DFT results

With GGA-PBEsol, we obtain for Sn3PbO8 [Pm, #6] an electron effective mass of 0.15 electron masses.

Calculations on Ta2WMoC4 [Amm2, #38] with r²SCAN+SOC yield a density of states within about 0.2 eV of the Fermi level of 0.596 states/eV per atom.

With r²SCAN, we obtain for ScVO3 [R3c, #161] a volume of 11 Å³ per atom.

Calculations on CuGaAl [P4/nmm, #129] with r²SCAN yield a volume of 16 Å³ per atom.